Relaxed structures from a DFT study of these cases:
- a Si dangling bond (backed by two O and one Si) with added NH2 near the interface of SiO2 on Si0.75Ge0.25(110) strained to Si
- a Si dangling bond (backed by two O and one Si) near the interface of SiO2 on Si0.75Ge0.25(110) strained to Si

They can include metastable forms and reference structures, such as a clean host or a free molecule. Learned potentials proposed many of the starting structures, and made any amorphous part.

A periodic cell (Ge24H7NO73Si128), relaxed in r2SCAN:
233
Lattice="10.8886 0 0 0 11.5491 0 -0.1192 0.8476 31.2664" pbc="T T T"
Si 1.504 4.102 0.545
Si 1.49 0.327 0.619
Si 7.934 2.163 0.629
Si 7.969 6.082 0.627
Si 2.861 6.041 0.678
Si 1.462 7.904 0.65
Si 2.725 9.887 0.698
Si 6.632 0.219 0.849
Si 2.897 2.208 0.768
Si 6.686 4.138 0.831
Si 6.711 8.038 0.839
Si 8.074 9.938 0.808
Si 0.006 0.308 2.506
Si 9.497 2.207 2.451
Si 0.02 4.126 2.455
Si 9.497 6.031 2.461
Ge 0.018 7.956 2.57
Si 9.542 9.93 2.62
Si 4.03 6.053 2.71
Si 3.99 9.91 2.687
Si 5.348 0.254 2.778
Si 4.045 2.187 2.782
Ge 5.404 4.128 2.804
Ge 5.396 8 2.79
Si 1.242 0.277 4.54
Si 8.164 2.2 4.461
Si 1.288 4.165 4.487
Si 8.203 6.05 4.489
Si 6.787 0.296 4.612
Ge 2.617 2.206 4.642
Si 2.671 6.052 4.601
Si 1.303 7.95 4.606
Ge 2.648 9.908 4.63
Ge 8.187 9.91 4.599
Si 6.859 4.135 4.652
Si 6.827 7.952 4.666
Si 10.855 0.252 6.506
Ge 9.471 2.177 6.475
Ge -0.017 4.158 6.49
Si 5.475 4.151 6.55
Si 4.086 6.049 6.5
Si 9.501 6.095 6.461
Si -0.022 7.987 6.544
Si 5.462 0.265 6.555
Ge 4.08 2.215 6.585
Si 5.438 7.978 6.566
Si 4.087 9.906 6.556
Si 9.516 9.897 6.575
Ge 8.13 6.07 8.42
Ge 1.351 0.276 8.466
Si 6.797 0.275 8.485
Si 2.707 2.229 8.526
Si 8.132 2.198 8.464
Si 1.34 4.116 8.474
Si 6.781 4.11 8.486
Ge 2.723 6.058 8.469
Si 1.344 8.004 8.467
Si 6.755 8.014 8.52
Si 2.744 9.883 8.495
Si 8.151 9.907 8.493
Si 9.498 2.197 10.391
Si -0.004 4.096 10.405
Si 4.085 6.094 10.425
Ge 9.552 6.072 10.396
Si 0.026 8.029 10.42
Si 9.522 9.91 10.407
Si -0.025 11.829 10.434
Ge 5.414 11.826 10.441
Si 4.019 2.212 10.459
Ge 5.426 4.134 10.451
Si 5.437 7.996 10.475
Si 4.044 9.873 10.463
Si 8.146 2.203 12.322
Si 1.329 4.113 12.347
Ge 2.688 6.075 12.349
Si 2.69 2.199 12.39
Si 6.794 4.105 12.403
Ge 8.145 6.065 12.385
Si 1.32 8.031 12.392
Si 6.755 8.004 12.431
Si 2.72 9.911 12.414
Ge 8.171 9.911 12.379
Si 1.355 11.816 12.355
Si 6.787 11.847 12.397
Si 4.072 2.185 14.297
Ge 9.532 2.228 14.258
Si 5.44 4.086 14.32
Si 0.018 4.166 14.292
Ge 4.114 6.079 14.329
Si 9.54 6.077 14.31
Si -0.016 7.994 14.333
Ge 0.03 11.793 14.346
Si 5.436 11.839 14.323
Si 5.442 8.045 14.394
Si 4.049 9.934 14.385
Si 9.498 9.878 14.364
Si 1.468 4.118 16.145
Ge 8.1 6.066 16.213
Si 2.787 2.187 16.25
Ge 8.218 2.205 16.283
Si 6.759 4.104 16.254
Si 2.739 6.054 16.26
Ge 1.317 7.991 16.334
Si 8.097 9.92 16.254
Si 6.771 11.839 16.26
Si 1.371 11.862 16.333
Si 6.71 8.029 16.391
Si 2.728 9.934 16.372
Si 0.21 4.206 18.068
Si 9.551 5.96 18.067
Si 4.116 2.204 18.202
Si 9.684 2.345 18.196
Si 5.459 4.125 18.215
Si 4.049 6.003 18.198
Si 10.713 7.999 18.241
Si 9.431 9.997 18.16
Si 5.448 11.821 18.207
Si -0.01 11.832 18.264
Si 5.311 7.953 18.372
Si 4.02 9.981 18.379
H 3.197 2.194 19.38
O 8.67 2.778 19.428
O 8.652 5.527 19.4
O 1.076 4.337 19.483
O 8.508 10.188 19.529
O 6.415 4.133 19.566
O 3.136 5.985 19.569
O 0.876 11.593 19.634
O 6.4 11.792 19.558
O 6.124 7.67 19.805
O 3.151 10.281 19.762
Si 7.98 4.15 19.958
Si 1.938 5.337 20.429
Si 0.338 7.931 20.508
Si 7.401 10.911 20.46
Si 1.799 10.658 20.587
H 9.07 7.207 20.875
O 1.033 6.548 21
H 9.175 8.846 20.98
O 1.101 9.265 21.012
N 9.655 7.978 21.177
Si 6.13 8.196 21.334
O 6.661 9.727 21.283
O 8.205 4.168 21.531
O 8.077 11.905 21.536
O 2.521 4.514 21.677
O 4.654 8.21 22.01
O 1.997 11.467 21.959
O 7.037 7.237 22.296
O 3.104 2.11 22.616
O 4.964 3.982 22.606
Si 3.366 3.698 22.758
Si 7.692 0.816 23.042
O 6.61 2.005 23.037
Si 8.708 4.567 22.997
O 9.204 6.103 23.1
Si 2.103 0.972 23.177
O 9.95 3.648 23.429
Si 8.171 7.302 23.483
Si 6.079 3.399 23.643
Si 4.457 8.325 23.618
O 0.712 1.652 23.655
O 8.434 8.902 23.702
O 9.031 1.216 23.827
O 6.982 11.149 23.798
O 7.37 4.34 23.898
O 3.211 9.268 23.977
Si 10.211 2.246 24.195
O 4.124 6.851 24.224
O 2.929 4.075 24.281
O 5.824 8.907 24.27
Si 7.222 9.709 24.449
O 2.709 11.767 24.48
H 0.374 9.209 24.74
O 0.791 10.07 24.815
O 7.839 6.883 25.046
Si 2.39 10.252 24.97
O 5.317 3.246 25.073
Si 3.878 3.802 25.577
O 10.135 2.532 25.796
Si 3.617 6.698 25.76
O 2.016 6.971 25.858
O 7.577 9.942 26.007
O 10.3 7.164 26.12
O 9.082 4.89 26.324
O 4.002 5.234 26.333
Si 8.818 6.488 26.276
H 6.655 0.729 26.52
O 3.223 2.692 26.53
O 2.852 10.002 26.508
O 4.385 7.846 26.589
Si 0.81 7.043 26.931
Si 9.465 3.448 26.951
Si 6.749 10.91 27.026
O 5.286 10.291 27.212
Si 4.063 9.269 27.292
O 8.125 2.809 27.613
O 8.148 7.042 27.635
O 1.36 1.311 27.803
O 0.887 5.761 27.887
O 1.006 8.309 27.902
Si 2.634 2.284 27.963
O 10.468 3.597 28.218
O 7.459 10.893 28.479
O 9.851 12.037 28.554
O 2.164 3.628 28.743
O 9.671 9.434 28.714
Si 0.786 4.471 28.831
O 3.733 1.49 28.85
O 7.378 4.958 28.925
O 3.84 8.876 28.851
Si 7.451 3.359 28.982
Si 7.431 6.557 28.991
Si 0.523 12.13 28.971
O 5.928 2.843 29.067
O 5.925 7.156 29.08
Si 0.345 9.188 29.066
O 1.098 10.622 29.141
Si 8.924 10.82 29.104
Si 4.801 2.07 29.916
Si 4.765 7.99 29.851
O 8.306 2.913 30.3
O 8.323 6.987 30.289
O 0.646 1.341 30.4
O 0.538 4.882 30.377
O 0.466 8.518 30.531
O 3.79 6.976 30.658
O 8.874 10.91 30.713
O 5.52 0.911 30.783
H 3.552 10.752 30.826
O 4.003 3.06 30.917
O 5.509 9.008 30.861
H 5.591 5.033 30.982

A periodic cell (Ge24H7NO73Si128), relaxed in r2SCAN:
233
Lattice="10.8886 0 0 0 11.5491 0 -0.1192 0.8476 31.2664" pbc="T T T"
Si 1.5 4.097 0.538
Si 1.485 0.321 0.612
Si 7.929 2.157 0.623
Si 7.964 6.077 0.621
Si 1.457 7.899 0.644
Si 2.857 6.036 0.671
Si 2.72 9.881 0.692
Si 6.627 0.213 0.843
Si 2.892 2.203 0.761
Si 6.681 4.132 0.825
Si 6.707 8.033 0.832
Si 8.069 9.933 0.802
Si 9.492 2.201 2.445
Si 0.015 4.12 2.448
Si 0.001 0.302 2.5
Si 9.493 6.025 2.454
Ge 0.013 7.95 2.564
Si 9.537 9.924 2.614
Si 4.025 6.047 2.703
Si 3.985 9.904 2.68
Si 5.343 0.248 2.772
Si 4.04 2.181 2.776
Ge 5.4 4.122 2.798
Ge 5.391 7.994 2.784
Si 1.238 0.27 4.533
Si 8.159 2.193 4.454
Si 1.283 4.159 4.48
Si 8.198 6.043 4.483
Si 6.782 0.29 4.605
Ge 2.612 2.199 4.635
Si 6.854 4.128 4.646
Si 2.666 6.046 4.594
Si 1.298 7.943 4.6
Ge 2.643 9.901 4.624
Ge 8.182 9.904 4.593
Si 6.822 7.946 4.66
Si 10.851 0.245 6.499
Si 5.457 0.259 6.549
Ge 9.466 2.17 6.469
Si 5.47 4.144 6.543
Ge -0.021 4.151 6.484
Si 4.081 6.042 6.494
Si 9.496 6.088 6.455
Si 10.862 7.98 6.538
Ge 4.076 2.208 6.579
Si 5.434 7.972 6.56
Si 4.082 9.899 6.55
Si 9.511 9.89 6.569
Ge 8.125 6.063 8.414
Ge 1.346 0.269 8.46
Si 6.792 0.267 8.479
Si 2.703 2.222 8.52
Si 8.128 2.191 8.458
Si 1.335 4.108 8.468
Si 6.777 4.103 8.479
Ge 2.719 6.051 8.463
Si 1.34 7.997 8.461
Si 6.75 8.007 8.513
Si 2.74 9.876 8.489
Si 8.146 9.899 8.486
Si 9.493 2.19 10.385
Si -0.008 4.089 10.398
Ge 5.421 4.126 10.445
Si 4.08 6.087 10.418
Ge 9.547 6.065 10.39
Si 0.021 8.022 10.414
Si 9.517 9.903 10.4
Si -0.029 11.822 10.428
Ge 5.409 11.819 10.435
Si 4.015 2.205 10.453
Si 5.433 7.989 10.468
Si 4.04 9.866 10.457
Si 8.141 2.196 12.316
Si 1.324 4.105 12.34
Ge 2.684 6.068 12.343
Si 1.351 11.809 12.349
Si 2.686 2.191 12.384
Si 6.79 4.098 12.396
Ge 8.14 6.058 12.378
Si 1.315 8.024 12.385
Si 6.75 7.997 12.425
Si 2.716 9.904 12.408
Ge 8.167 9.904 12.373
Si 6.782 11.84 12.391
Si 4.067 2.178 14.291
Ge 9.528 2.221 14.253
Si 5.436 4.079 14.314
Si 0.013 4.159 14.285
Ge 4.109 6.072 14.322
Si 9.536 6.07 14.303
Si -0.021 7.987 14.327
Ge 0.025 11.786 14.34
Si 5.431 11.832 14.317
Si 5.437 8.038 14.388
Si 4.045 9.927 14.379
Si 9.493 9.871 14.358
Si 1.464 4.111 16.139
Si 2.782 2.18 16.244
Si 6.755 4.097 16.247
Ge 8.096 6.06 16.207
Si 8.092 9.913 16.248
Ge 8.213 2.199 16.278
Si 2.735 6.048 16.254
Ge 1.312 7.985 16.327
Si 6.767 11.833 16.254
Si 1.367 11.856 16.327
Si 6.706 8.023 16.385
Si 2.724 9.927 16.366
Si 0.206 4.199 18.062
Si 9.547 5.954 18.061
Si 4.112 2.198 18.195
Si 9.68 2.338 18.191
Si 5.455 4.118 18.207
Si 4.046 5.997 18.192
Si 10.709 7.993 18.235
Si 9.427 9.991 18.154
Si 5.444 11.815 18.201
Si -0.013 11.826 18.258
Si 5.307 7.947 18.366
Si 4.016 9.975 18.373
H 3.193 2.189 19.374
O 8.667 2.773 19.424
O 8.648 5.522 19.394
O 1.073 4.33 19.476
O 8.504 10.184 19.523
O 6.411 4.127 19.558
O 3.133 5.979 19.562
O 0.873 11.587 19.627
O 6.395 11.785 19.552
O 6.12 7.664 19.799
O 3.147 10.274 19.756
Si 7.976 4.145 19.952
Si 1.935 5.331 20.422
Si 0.334 7.925 20.501
Si 7.397 10.905 20.454
Si 1.795 10.652 20.581
H 9.067 7.2 20.868
O 1.029 6.541 20.993
H 9.171 8.838 20.973
O 1.097 9.258 21.006
N 9.651 7.971 21.17
Si 6.127 8.189 21.328
O 6.658 9.72 21.277
O 8.196 4.165 21.525
O 8.072 11.899 21.531
O 2.519 4.508 21.67
O 4.651 8.203 22.004
O 1.993 11.461 21.953
O 7.034 7.23 22.29
O 3.1 2.103 22.61
O 4.961 3.976 22.601
Si 3.362 3.692 22.752
Si 7.688 0.809 23.037
O 6.607 1.999 23.034
Si 8.703 4.561 22.991
O 9.201 6.097 23.095
Si 2.099 0.966 23.172
O 9.944 3.639 23.42
Si 8.168 7.295 23.477
O 0.708 1.646 23.649
Si 6.075 3.393 23.639
Si 4.454 8.318 23.611
O 8.43 8.896 23.696
O 9.028 1.207 23.822
O 6.977 11.143 23.792
O 7.366 4.334 23.894
O 3.208 9.262 23.97
Si 10.207 2.239 24.189
O 4.12 6.845 24.218
O 2.925 4.069 24.275
O 5.821 8.9 24.265
Si 7.218 9.702 24.443
O 2.704 11.76 24.474
H 0.369 9.202 24.736
O 0.787 10.062 24.806
O 7.835 6.877 25.041
Si 2.385 10.245 24.963
O 5.312 3.241 25.068
Si 3.873 3.797 25.572
O 10.13 2.527 25.789
Si 3.612 6.692 25.754
O 2.011 6.966 25.851
O 7.573 9.935 26.001
O 10.295 7.16 26.114
O 9.079 4.885 26.318
O 3.996 5.228 26.328
Si 8.813 6.482 26.27
H 6.653 0.723 26.513
O 3.218 2.686 26.524
O 2.846 9.994 26.501
O 4.381 7.84 26.582
Si 9.461 3.442 26.945
Si 0.806 7.037 26.925
Si 6.744 10.904 27.019
O 5.281 10.287 27.203
Si 4.059 9.264 27.285
O 8.12 2.804 27.607
O 8.143 7.036 27.629
O 1.355 1.304 27.797
O 0.883 5.753 27.879
O 1.001 8.302 27.897
Si 2.629 2.278 27.957
O 10.464 3.59 28.212
O 7.454 10.886 28.473
O 9.846 12.031 28.548
O 2.16 3.622 28.737
O 9.665 9.428 28.708
O 3.729 1.483 28.844
Si 0.782 4.465 28.824
O 3.837 8.871 28.844
O 7.374 4.953 28.918
Si 7.447 3.354 28.976
Si 7.426 6.552 28.985
Si 0.518 12.124 28.965
O 5.923 2.838 29.061
O 5.921 7.151 29.074
Si 0.34 9.182 29.06
O 1.093 10.616 29.134
Si 8.919 10.814 29.098
Si 4.761 7.985 29.844
Si 4.797 2.064 29.909
O 8.301 2.907 30.294
O 8.318 6.982 30.283
O 0.64 1.335 30.393
O 0.534 4.878 30.37
O 0.46 8.513 30.526
O 3.785 6.971 30.652
O 8.869 10.904 30.706
O 5.515 0.905 30.777
H 3.547 10.747 30.821
O 3.999 3.054 30.91
O 5.505 9.003 30.855
H 5.586 5.027 30.976

A periodic cell (Ge24H7NO73Si128), relaxed in r2SCAN:
233
Lattice="10.8886 0 0 0 11.5491 0 -0.1192 0.8476 31.2664" pbc="T T T"
Si 7.994 6.091 0.536
Si 1.487 0.334 0.632
Si 7.948 2.176 0.606
Si 1.522 4.096 0.556
Si 2.875 6.045 0.663
Si 1.468 7.904 0.683
Si 2.724 9.891 0.703
Si 6.661 0.22 0.841
Si 2.917 2.202 0.767
Si 6.7 4.153 0.796
Si 6.72 8.033 0.815
Si 8.088 9.926 0.811
Si 9.501 2.212 2.446
Si 9.495 6.03 2.425
Si 0.008 0.311 2.519
Si 0.028 4.129 2.46
Ge 0.022 7.949 2.596
Si 9.55 9.926 2.629
Si 4.035 6.047 2.703
Si 4.002 9.909 2.684
Si 5.367 0.25 2.772
Si 4.066 2.186 2.78
Ge 5.426 4.132 2.785
Ge 5.407 7.99 2.775
Si 1.249 0.276 4.547
Si 8.164 2.198 4.46
Si 1.289 4.163 4.495
Si 8.207 6.047 4.474
Si 6.79 0.292 4.617
Ge 2.627 2.205 4.638
Si 2.676 6.047 4.602
Si 1.307 7.944 4.629
Ge 2.655 9.903 4.631
Ge 8.188 9.905 4.607
Si 6.86 4.135 4.651
Si 6.826 7.947 4.661
Si 10.854 0.247 6.512
Ge 9.466 2.171 6.48
Ge -0.019 4.152 6.499
Si 4.08 6.044 6.51
Si 9.498 6.09 6.459
Si 5.458 0.259 6.561
Ge 4.076 2.211 6.593
Si 5.472 4.147 6.553
Si -0.023 7.98 6.569
Si 5.435 7.972 6.565
Si 4.08 9.899 6.566
Si 9.514 9.891 6.588
Ge 8.124 6.063 8.424
Ge 1.339 0.268 8.479
Si 6.787 0.265 8.495
Si 2.699 2.222 8.535
Si 8.122 2.19 8.471
Si 1.328 4.107 8.489
Si 6.772 4.104 8.494
Ge 2.712 6.05 8.483
Si 1.331 7.996 8.506
Si 6.746 8.006 8.522
Si 2.733 9.874 8.509
Si 8.145 9.898 8.508
Si 9.476 2.188 10.405
Si -0.021 4.085 10.421
Si 4.067 6.086 10.443
Ge 9.534 6.062 10.414
Si 9.503 9.898 10.435
Si 10.844 11.819 10.446
Si 4.006 2.202 10.472
Ge 5.412 4.127 10.463
Si 0.01 8.018 10.471
Si 5.423 7.986 10.475
Si 4.026 9.861 10.481
Ge 5.399 11.813 10.451
Si 8.117 2.192 12.339
Si 2.669 2.186 12.401
Si 1.311 4.103 12.364
Si 6.766 4.098 12.426
Ge 2.667 6.066 12.372
Ge 8.127 6.055 12.407
Si 6.728 7.989 12.436
Si 2.696 9.897 12.436
Ge 8.149 9.894 12.413
Si 1.333 11.802 12.366
Si 6.76 11.83 12.415
Si 1.294 8.018 12.464
Si 4.037 2.17 14.315
Ge 9.52 2.223 14.263
Si 5.402 4.076 14.343
Si 0.001 4.159 14.311
Si 9.517 6.064 14.343
Si 5.399 11.819 14.336
Ge 4.064 6.069 14.37
Si -0.038 7.979 14.44
Si 5.405 8.027 14.389
Si 4.006 9.909 14.418
Si 9.47 9.858 14.412
Ge -0.002 11.773 14.351
Si 1.424 4.104 16.187
Ge 8.065 6.048 16.236
Si 6.774 11.843 16.24
Si 2.733 2.164 16.258
Ge 8.212 2.203 16.285
Si 6.724 4.085 16.272
Si 2.693 6.045 16.323
Si 8.063 9.9 16.305
Si 1.33 11.833 16.336
Si 6.672 8.011 16.372
Si 2.697 9.916 16.431
Ge 1.248 7.973 16.519
Si 0.164 4.174 18.118
Si 9.451 5.886 18.143
Si 4.069 2.173 18.191
Si 9.653 2.294 18.223
Si 5.397 4.09 18.217
Si 4.023 5.995 18.246
Si 5.493 11.857 18.186
Si 9.356 9.968 18.257
Si -0.041 11.775 18.266
Si 5.302 7.949 18.355
Si 4.082 10.016 18.378
Si 10.526 7.938 18.456
H 3.172 2.142 19.385
O 8.613 2.68 19.442
O 8.535 5.407 19.427
O 1.04 4.315 19.526
O 6.488 11.878 19.506
O 6.322 4.002 19.578
O 3.097 5.968 19.611
O 0.889 11.509 19.601
O 6.221 7.705 19.711
O 8.515 10.166 19.673
O 3.29 10.427 19.78
Si 7.882 4.028 19.985
Si 1.926 5.283 20.48
Si 1.883 10.652 20.547
Si 7.359 10.951 20.499
Si 0.36 7.897 20.723
O 1.364 9.154 20.868
O 1.03 6.482 21.107
O 6.456 9.819 21.214
Si 6.263 8.206 21.251
O 8.049 4.014 21.558
O 8.011 11.887 21.636
O 2.516 4.442 21.707
O 1.927 11.434 21.946
O 7.421 7.426 22.047
O 4.838 7.952 21.998
H 9.795 9.211 21.975
N 10.163 8.272 22.139
O 4.946 3.933 22.646
O 3.068 2.058 22.672
Si 3.355 3.644 22.809
O 9.314 5.981 22.847
H -0.034 8.464 22.882
Si 8.651 4.533 22.956
Si 7.627 0.766 23.155
Si 2.052 0.916 23.185
O 6.65 2.033 23.155
Si 8.645 7.485 23.165
O 9.818 3.51 23.399
Si 4.571 8.18 23.578
O 8.465 9.125 23.619
O 0.654 1.569 23.673
Si 6.085 3.432 23.701
O 3.349 9.204 23.831
O 7.33 4.441 23.917
O 6.806 11.144 23.877
O 8.999 1.053 23.956
Si 10.146 2.164 24.215
O 2.927 4.041 24.33
O 4.16 6.758 24.252
O 5.904 8.756 24.275
Si 7.211 9.685 24.449
O 2.646 11.646 24.45
O 0.918 9.604 24.57
O 8.285 7.03 24.783
Si 2.455 10.085 24.847
O 5.329 3.252 25.13
H 0.219 9.832 25.188
Si 3.881 3.778 25.626
O 10.143 2.518 25.803
Si 3.693 6.662 25.803
O 2.11 6.974 25.929
O 7.585 9.912 26.012
O 9.142 4.921 26.242
Si 8.931 6.536 26.164
O 10.418 7.184 26.251
O 4.028 5.197 26.399
O 2.865 9.877 26.404
H 6.744 0.732 26.562
O 3.213 2.66 26.561
O 4.499 7.817 26.587
Si 9.486 3.493 26.917
Si 0.928 7.055 27.021
Si 6.767 10.893 27.021
O 5.267 10.34 27.144
Si 4.105 9.248 27.242
O 8.076 7.021 27.468
O 8.145 2.858 27.585
O 1.349 1.286 27.836
Si 2.632 2.248 27.995
O 1.033 5.781 27.983
O 1.11 8.331 27.986
O 10.49 3.657 28.183
O 7.453 10.81 28.489
O 9.834 12.011 28.561
O 9.705 9.408 28.694
O 2.168 3.578 28.799
O 3.87 8.899 28.81
O 3.746 1.456 28.867
Si 0.817 4.465 28.862
O 7.363 4.98 28.888
Si 7.433 6.58 28.882
O 5.941 2.836 29.049
Si 7.456 3.383 28.954
O 5.933 7.183 29.038
Si 0.498 12.13 29.01
Si 0.368 9.184 29.116
Si 8.924 10.772 29.103
O 1.09 10.633 29.209
Si 4.778 8.009 29.821
Si 4.825 2.056 29.911
O 8.332 7.015 30.188
O 8.314 2.941 30.274
O 0.605 1.355 30.429
O 0.528 4.846 30.409
O 3.794 7.003 30.635
O 0.435 8.523 30.585
O 8.891 10.859 30.712
O 5.555 0.901 30.773
O 5.518 9.022 30.841
H 3.55 10.751 30.83
O 4.03 3.04 30.922
H 5.587 5.027 30.963

A periodic cell (Ge24H7NO73Si128), relaxed in r2SCAN:
233
Lattice="10.8886 0 0 0 11.5491 0 -0.1192 0.8476 31.2664" pbc="T T T"
Si 1.509 4.08 0.548
Si 1.509 0.328 0.612
Si 7.944 2.162 0.63
Si 7.972 6.082 0.633
Si 1.464 7.902 0.643
Si 2.854 6.029 0.677
Si 2.732 9.88 0.703
Si 2.916 2.202 0.782
Si 6.692 4.134 0.834
Si 6.718 8.041 0.834
Si 8.085 9.944 0.797
Si 6.638 0.219 0.851
Si 0.009 0.292 2.498
Si 9.497 2.19 2.459
Si 0.019 4.109 2.458
Si 9.498 6.016 2.469
Ge 0.021 7.941 2.569
Si 9.542 9.914 2.62
Si 4.024 6.041 2.713
Si 3.991 9.898 2.696
Si 5.355 0.238 2.784
Si 4.057 2.173 2.795
Ge 5.407 4.119 2.807
Ge 5.399 7.987 2.788
Si 1.238 0.254 4.54
Si 8.16 2.176 4.47
Si 1.284 4.143 4.493
Si 8.201 6.028 4.5
Si 6.785 0.271 4.623
Ge 2.614 2.183 4.647
Si 2.668 6.03 4.608
Si 1.299 7.927 4.614
Ge 2.645 9.885 4.639
Ge 8.185 9.885 4.602
Si 6.856 4.114 4.66
Si 6.821 7.929 4.672
Si 10.849 0.221 6.51
Ge 9.463 2.146 6.487
Ge -0.023 4.127 6.5
Si 4.076 6.018 6.513
Si 9.494 6.065 6.475
Si 5.454 0.233 6.566
Ge 4.071 2.183 6.596
Si 5.467 4.12 6.558
Si 5.43 7.946 6.575
Si 10.861 7.956 6.556
Si 4.077 9.874 6.571
Si 9.509 9.865 6.582
Ge 8.12 6.031 8.436
Ge 1.337 0.235 8.478
Si 6.784 0.234 8.498
Si 2.695 2.189 8.536
Si 8.121 2.158 8.479
Si 1.327 4.076 8.49
Si 6.77 4.07 8.496
Ge 2.711 6.019 8.485
Si 1.331 7.964 8.489
Si 6.742 7.973 8.532
Si 2.732 9.843 8.512
Si 8.139 9.865 8.499
Si 9.48 2.149 10.412
Si -0.021 4.05 10.423
Si 4.071 6.047 10.443
Ge 9.532 6.025 10.419
Si 0.01 7.981 10.448
Si 9.501 9.86 10.418
Si 10.844 11.778 10.447
Si 4.003 2.164 10.471
Ge 5.411 4.086 10.461
Si 5.424 7.949 10.49
Si 4.026 9.823 10.485
Ge 5.397 11.777 10.456
Si 8.124 2.149 12.347
Si 2.66 2.137 12.394
Si 1.313 4.06 12.365
Si 6.77 4.051 12.418
Ge 2.674 6.021 12.371
Ge 8.126 6.011 12.413
Si 1.296 7.97 12.43
Si 2.701 9.85 12.44
Ge 8.15 9.858 12.39
Si 1.332 11.754 12.37
Si 6.761 11.792 12.418
Si 6.733 7.948 12.453
Si 4.025 2.115 14.303
Ge 9.521 2.178 14.279
Si 5.388 4.006 14.316
Si 0.004 4.113 14.313
Si 9.512 6.01 14.348
Si 5.403 11.776 14.346
Ge 4.078 6.015 14.367
Si -0.041 7.927 14.382
Si 5.425 7.973 14.423
Si 9.485 9.819 14.368
Si 4.022 9.859 14.421
Ge 0.012 11.737 14.368
Si 6.685 3.995 16.248
Si 1.42 4.07 16.195
Ge 8.028 5.937 16.216
Si 8.083 9.845 16.246
Si 2.756 2.148 16.266
Ge 8.222 2.14 16.312
Si 2.703 6.002 16.31
Si 6.779 11.782 16.254
Ge 1.238 7.913 16.43
Si 6.703 7.949 16.42
Si 2.692 9.855 16.413
Si 1.367 11.804 16.352
Si 0.149 4.115 18.119
Si 9.4 10.03 18.144
Si 4.088 2.159 18.21
Si 5.428 4.079 18.246
Si 9.187 5.513 18.225
Si 4.025 5.969 18.245
Si 5.463 11.813 18.187
Si 9.681 2.221 18.26
Si 0.016 11.764 18.29
Si 5.307 7.915 18.401
Si 10.726 8.138 18.428
Si 4.06 9.971 18.369
O 9.576 6.988 18.824
H 3.17 2.102 19.389
O 8.636 2.594 19.499
O 1.023 4.343 19.514
O 8.421 10.187 19.468
O 6.437 4.088 19.566
O 3.099 5.969 19.608
O 6.355 11.821 19.578
O 0.866 11.409 19.66
Si 8.055 4.115 19.753
O 6.132 7.645 19.83
O 3.284 10.401 19.772
Si 7.37 10.916 20.442
Si 1.881 5.343 20.459
Si 1.934 10.666 20.631
Si 0.483 8.06 20.656
H 9.069 8.062 20.94
O 0.98 6.557 21.028
O 8.475 4.53 21.248
O 1.493 9.209 21.171
Si 6.13 8.21 21.346
O 6.62 9.751 21.279
N 9.886 8.396 21.429
O 8.094 11.877 21.519
O 2.442 4.513 21.714
H 9.753 9.36 21.7
O 2.038 11.572 21.946
O 4.656 8.209 22.025
O 7.082 7.301 22.309
O 4.943 4.054 22.52
O 3.157 2.151 22.689
Si 3.362 3.749 22.767
Si 8.79 4.718 22.812
O 6.639 2.086 22.912
Si 7.691 0.869 22.991
O 9.28 6.233 23.108
Si 2.115 1.032 23.199
O 9.946 3.711 23.3
Si 6.11 3.491 23.504
Si 8.198 7.38 23.509
O 0.717 1.731 23.621
O 7.394 4.461 23.61
Si 4.449 8.364 23.626
O 8.413 8.987 23.746
O 9.033 1.286 23.764
O 6.96 11.245 23.799
O 3.196 9.302 23.979
Si 10.201 2.334 24.117
O 4.139 6.891 24.242
O 2.986 4.145 24.301
O 5.802 8.986 24.272
Si 7.189 9.802 24.459
O 2.664 11.794 24.506
O 0.779 10.07 24.845
H 0.362 9.206 24.86
O 5.42 3.36 24.98
Si 2.377 10.272 24.987
O 7.848 6.926 25.055
Si 3.979 3.85 25.559
O 10.12 2.616 25.718
Si 3.654 6.723 25.783
O 2.047 6.964 25.895
O 7.532 10.04 26.018
O 10.318 7.181 26.121
O 9.058 4.924 26.326
O 4.083 5.266 26.348
Si 8.825 6.523 26.282
O 3.365 2.705 26.508
O 2.869 10.025 26.517
H 6.553 0.797 26.558
O 4.415 7.884 26.597
Si 9.47 3.479 26.923
Si 0.824 7.063 26.946
Si 6.715 10.984 27.064
Si 4.064 9.288 27.323
O 5.284 10.316 27.317
O 8.149 2.822 27.609
O 8.161 7.077 27.645
O 1.416 1.34 27.761
Si 2.697 2.311 27.917
O 0.872 5.808 27.934
O 1.009 8.352 27.885
O 10.505 3.602 28.167
O 7.488 10.996 28.484
O 9.899 12.09 28.548
O 2.207 3.666 28.666
O 9.684 9.493 28.704
O 3.763 1.509 28.839
Si 0.81 4.471 28.812
O 7.41 4.97 28.917
O 3.816 8.85 28.868
Si 0.579 12.168 28.942
Si 7.478 3.371 28.982
Si 7.443 6.57 28.994
O 5.954 2.859 29.079
O 5.929 7.15 29.085
Si 0.357 9.229 29.054
O 1.132 10.653 29.12
Si 8.954 10.887 29.101
Si 4.819 2.084 29.917
Si 4.764 7.976 29.858
O 8.329 2.922 30.303
O 8.33 6.995 30.297
O 0.714 1.376 30.372
O 0.561 4.824 30.372
O 0.471 8.55 30.516
O 3.801 6.954 30.672
O 8.899 10.956 30.712
O 5.524 0.918 30.786
H 3.566 10.744 30.837
O 4.008 3.068 30.915
O 5.51 9.002 30.86
H 5.602 5.026 30.981
